| Crystal | Symmetry | Method | Result |
|---|---|---|---|
| Nb2TaVGe4Sb4 | #107 | HSE06 hybrid DFT | density of states within about 0.4 eV of the Fermi energy 0.180 states/eV per atom |
| La2CuSi | #160 | DFT (PBEsol) | C13 43.44 GPa; C33 46.25 GPa; C44 40.54 GPa; VRH Poisson's ratio 0.251; longitudinal sound velocity vl (polycrystalline) 3.721 km s⁻¹; polycrystalline shear wave velocity 2.146 km s⁻¹ |